Computed values

chalcopyrite-type LiPN₂(110) surface, slab thickness = 4.8 Å by HSE06@PBE => electron affinity 2.33 eV